Simulation summary

Calculations on a (110) slab of TaPt₂ (I4/mmm, tetragonal) (4.8-Å-thick slab) with HSE03+SOC yield a density of states within about 0.2 eV of the Fermi level of 0.592 states/eV per atom. With DFT-PBEsol, we obtain for a neutral In-on-P antisite (next to 3 B) in InB4P5 (Cm) (30-atom cell, from the pure elements) a formation energy of 3.06 eV. With DFT (r2SCAN), we obtain for a (001) slab of Nb₆Mo₅Mn (Immm, orthorhombic) (13.4-Å-thick slab) a density of states within about 0.2 eV of the Fermi level of 0.811 states/eV per atom. Calculations on ordered Ba₀.₇₅Ca₀.₂₅F₂ (I4/mmm, tetragonal) with mTASK yield a calculated widest gap near the Fermi level of 9.962 eV and a calculated gap between filled and empty levels of 9.962 eV. Calculations on a neutral K vacancy (10-fold site) in K2As3 (Fmmm) (30-atom cell, K-rich) with DFT-PBEsol yield a formation energy of 1.98 eV. Calculations on the (100) surface of TiFe2Al5 (I4/mmm) (9.8 Å film) with DFT-PBEsol yield a surface energy of 2.10 J/m². With MACE-MPA-0 (machine-learned potential), we obtain for a neutral gallium antisite on the indium site (GaIn) (site 2 of 5) in ordered In₀.₆₂₅Ga₀.₃₇₅As (Pm, monoclinic) (32-atom supercell, elemental reference states) a formation energy of -0.14 eV. With r²SCAN+SOC, we obtain for a (101) slab of ScAgTe₂ (P-42₁m, tetragonal) (15.1-Å-thick slab) (remark: doubtful: it includes the strain energy of another functional's geometry) a surface energy of 0.47 J/m². With r²SCAN+D3(BJ), we obtain for V₂MoSe₆ (C2/m, monoclinic) a lattice constant a of 15.84 Å, a lattice constant b of 3.316 Å, a lattice constant c of 7.424 Å, a density of 6.147 g/cm³, a mean distance to the nearest neighbour of 2.428 Å and a β of the conventional cell of 111.4 °. Calculations on a (101) slab of Tl₂SeCl₂Br₄ (I4/m, tetragonal) (5.8-Å-thick slab) with EV93 yield an ionization potential of 6.27 eV. Calculations on Rb₃RhCl₂F₄ (C2/m, monoclinic) with MN15 yield a calculated band gap of 6.14 eV. Calculations on a (100) slab of Hf₂TiSi₂ (P4/mbm, tetragonal) (10.1-Å-thick slab) with SevenNet-0 (machine-learned potential) yield a surface energy of 2.44 J/m². Calculations on RuFeIr₄ (Pmmm, orthorhombic) with TASK yield a density of states within about 0.2 eV of the Fermi level of 0.871 states/eV per atom, a spin polarisation near the Fermi level of -5.38 % and a largest spin moment on one atom of 3.209 μB. Calculations on the (010) surface of SrPd2Sb (Pnma) (10.6 Å film) with hybrid DFT (HSE06) (remark: doubtful: it includes the strain energy of another functional's geometry) yield a surface energy of 0.93 J/m². Calculations on a (010) slab of ZrTi₃Nb₃ (P2₁/m, monoclinic) (11.8-Å-thick slab) with DFT-PBEsol yield a density of states within about 0.2 eV of the Fermi level of 1.626 states/eV per atom. With DFT (r2SCAN), we obtain for palladium replacing iridium (PdIr) in ScIrO₄ (P2₁/c, monoclinic) (1/8 substitution) (remark: doubtful: a missing or small moment may come from starting with too little spin, or none) a substitution energy of 1.49 eV. Calculations on the (11-20) surface of Rb2NaIrCl6 (P-3m1) (7.0 Å film) with DFT (r2SCAN) yield an ionization potential of 5.65 eV. With PET-OMat-S (machine-learned potential), we obtain for nickel replacing copper (NiCu) (site 2 of 2) in KCu₂NbSe₄ (Pm, monoclinic) (1/8 substitution) a substitution energy of 0.31 eV. With DFT (r2SCAN), we obtain for a neutral N vacancy (site 2 of 3) in MgTi4N5 (Immm) (50-atom cell, from the pure elements) a formation energy of 3.32 eV. Calculations on BeGeSb₂ (I-42d, tetragonal) with PET-OMat-S (machine-learned potential) yield an elastic constant C44 of 39.85 GPa, a Poisson's ratio (Hill average) of 0.239, a longitudinal speed of sound in a polycrystal of 4.293 km/s, a transverse speed of sound in a polycrystal of 2.513 km/s and an elastic Debye temperature of 279.8 K. Calculations on FeN₂ (Pnnm, orthorhombic) with DFT (r2SCAN) (remark: doubtful: it relaxed to a cell whose proportions differ from the given one's by over 8%) yield a longitudinal speed of sound in a polycrystal of 8.608 km/s, a transverse speed of sound in a polycrystal of 5.170 km/s and an elastic Debye temperature of 850.0 K. Calculations on At2Br5Cl (Cm) with PET-MAD-S 1.6+D3(BJ) (machine-learned potential) yield a formation energy of -0.39 eV per atom. With DFT (r2SCAN), we obtain for a (010) slab of Sc₄FeTe (C2/c, monoclinic) (12.1-Å-thick slab) a mean distance to the nearest neighbour of 2.649 Å, a distance between the film's outermost nuclei of 10.08 Å and a shortest distance between two atoms of 2.549 Å. With hybrid DFT (HSE06), we obtain for a (100) slab of Ag₂SiS₃ (Cmc2₁, orthorhombic) (17.1-Å-thick slab) an electron affinity of 3.61 eV. With DFT (LDA), we obtain for a neutral lead monovacancy (VPb) in Ba₃ScPb₂O₉ (P-3m1, trigonal) (supercell of 30 atoms) (remark: doubtful: the cell, or its vacuum, may be too small for this result) a density of states within about 0.4 eV of the Fermi level of 0.613 states/eV per atom. With DFT (r2SCAN), we obtain for the (110) surface of Ti2NbCo (P4/mmm) (4.2 Å film) a work function of 4.17 eV. With optB88-vdW, we obtain for pyrochlore Y₂Ir₂O₇ a density of states within about 0.4 eV of the Fermi level of 0.432 states/eV per atom. With DFT (LDA), we obtain for ordered Hf₂TiSi₀.₅Ge₁.₅ (Amm2, orthorhombic) a density of states within about 0.4 eV of the Fermi level of 0.796 states/eV per atom. Calculations on tin replacing bismuth (SnBi) in SrBi₂Al₂O₇ (R32, rhombohedral) (1/8 substitution) with DD-RSH-CAM yield a calculated gap between filled and empty levels of 3.424 eV, a net spin moment of the cell of 1 μB and a largest spin moment on one atom of 0.335 μB. With hybrid DFT (HSE06), we obtain for ordered CdSn₀.₅Ge₀.₅PAs (C2, monoclinic) a hole mass (harmonic mean over directions) of 0.144 m_e and an energy of mixing from CdSnPAs and CdGePAs in the I212121 structure of 3.408 meV/atom. With r²SCAN+SOC, we obtain for a neutral magnesium antisite on the arsenic site (MgAs) in MgRh₆SiAs₃ (P-6m2, hexagonal) (33-atom supercell, elemental reference states) (remark: doubtful: it includes the strain energy of another functional's geometry) a formation energy of 1.04 eV. With DFT-PBEsol, we obtain for the (100) surface of BaMg5Pt2 (Immm) (10.8 Å film) (remark: doubtful) a density of states within about 0.2 eV of the Fermi level of 0.436 states/eV per atom.